Calculated properties

## Au4Zn3In [P4/mmm], neutral Au vacancy, 32-atom cell
r2SCAN meta-GGA results
DOS within ~0.4 eV of EF: 0.268 states/eV per atom

## Ta2Co2AlSb [I-42d], (110) surface, 10.2 Å film
r2SCAN meta-GGA results
electron affinity: 4.31 eV

## Pt2Ge [I4/mmm], Al-for-Ge substitution (AlGe), substituted fraction x = 1/8
r2SCAN meta-GGA results
DOS within ~0.4 eV of EF: 0.275 states/eV per atom

## NiYbC2 [Amm2], neutral C vacancy (VC), supercell size: 32 atoms, reference: pure elements
r2SCAN meta-GGA results
remark: doubtful: it includes the strain energy of another functional's geometry
defect formation energy: 2.42 eV